monoclinic TiZrO4 [P2/c, monoclinic], substitutional niobium on the titanium site, in the growth environment that most promotes this defect / r2SCAN with HSE06 band edges (remark: further charges may be stable) / defect formation energy ΔHD,q (q = +1, EF = EV): -3.37 eV / defect formation energy ΔHD,q (q = 0, EF = EV): 0.71 eV